Within r²SCAN, the neutral point defect V_O in La5Ir2O12 (No. 12) is found to have a change of the net moment by a vacancy of 0.00 μB. Within r²SCAN+U, BaAg2O4 (No. 88) is found to have a bulk modulus of 97 GPa.